First-principles data

We ran r²SCAN+rVV10 on Sr4Mg2RuO4 (I4/mmm) and found that its max. atomic moment is 0.53 μB, its magnetization is 0.00 T and its lowest energy among non-FM spin configurations, referenced to FM is -11 meV per magnetic atom. When YB3O6 (yttrium metaborate) (Pbcn) is calculated with r²SCAN+rVV10, the V/N is 9.6 A^3/atom. We ran HSE on NbO(AsO4) (P4/n) and found that its net magnetic moment μ is 0.00 μB/atom. When PdThSe2 (P21/c) is calculated with r²SCAN, the V/N is 22.6 A^3/atom. We ran r²SCAN on the (100) surface of Mg15BeSi16As32 (P-4) and found that its surface energy γ is 0.98 J/m². When the CaGa4O7 (201) surface (C2/c) is calculated with r²SCAN, the surface energy γ is 1.20 J/m². When Ni37Os2O40 (P-1) is calculated with r²SCAN+U, the max. atomic moment is 1.66 μB, the magnetization is 0.06 T and the lowest energy among non-FM spin configurations, referenced to FM is -91 meV per magnetic atom. We ran r²SCAN on CaTa2O4 (Pmm2) and found that its formation energy from the elements is -2.80 eV atom⁻¹. We ran HSE06+D3 on Hg3(BF4)2F4 (R-3) and found that its calculated direct gap Eg^dir is 4.10 eV, its calculated Eg (with SOC) is 3.61 eV, its mass density is 6.09 g/cc and its energy relative to competing phases is 5 meV per atom. When Ta8BiTe (I4mm) is calculated with r²SCAN+rVV10, the mass density is 14.23 g/cc, the energy relative to competing phases is 24 meV per atom, the cohesive energy (E_coh) is 7.23 eV atom⁻¹ and the electronic density of states at the Fermi level N(EF) is 0.74 per eV per atom. We ran r²SCAN0 on ErAlO3 (erbium aluminate) (Pnma) and found that its formation energy from the elements is -3.77 eV atom⁻¹. When MnWO4 (P2/c) is calculated with r²SCAN, the mass density is 7.35 g/cc, the energy relative to competing phases is -89 meV per atom and the cohesive energy (E_coh) is 6.06 eV atom⁻¹. When it is measured, the density is 7.228 g/cm³ (wolframite, 298 K, X-ray diffraction). When the LiBaAlAs2 (103) surface (Fddd) is calculated with r²SCAN, the surface energy γ is 0.52 J/m². We ran r²SCAN on AgCu4ZnO8 (C2/m) and found that its formation energy from the elements is -0.59 eV atom⁻¹. When the MgNi2Ga2 (11-20) surface (P-3m1) is calculated with r²SCAN, the r2SCAN energy change on adsorption of H2 without dissociation is -0.36 eV. We ran r²SCAN+rVV10 on the LiMg2Cd2AlTe6 (101) surface (C2) and found that its ionization energy (IE) calculated with a semilocal XC functional is 5.84 eV and its semilocal electron affinity χ = E_vac − EC is 3.44 eV. When the InGaTe3 (201) surface (Cc) is calculated with r²SCAN+rVV10, the surface energy γ is 0.43 J/m². We ran r²SCAN0 on BeAl15Hf7O36(AsO4) (P1) and found that its formation energy from the elements is -3.31 eV atom⁻¹. We ran r²SCAN on Ba2Gd5Sb3Te4 (P3m1) and found that its V/N is 33.8 A^3/atom. When CoNiAlSi2 (P3m1) is calculated with r²SCAN, the V/N is 12.2 A^3/atom. We ran r²SCAN+rVV10 on LiGa2SbSe2 (P63mc) and found that its net magnetic moment μ is 0.00 μB/atom. We ran r²SCAN, of the electrons alone, at long wavelengths on Tm2Hf2O7 (thulium hafnate) (Ama2) and found that its index of refraction is 2.048 and its optical birefringence is 0.050. We ran r²SCAN+rVV10 on GaGe2Sb (I-42d) and found that its rigidity modulus is 40 GPa and its Young's modulus is 98 GPa. When Sc2GaAs (Cmcm) is calculated with r²SCAN, the rigidity modulus is 53 GPa and the Young's modulus is 132 GPa.